Simulation summary

CsLiO₃Pu (P2₁/m, No. 11) / r²SCAN shifted to the HSE06 gap / principal refractive index at 589 nm (32° from a): 1.78 / n(589 nm) at 53° from c: 2.02 / RI at 589 nm (along b): 2.06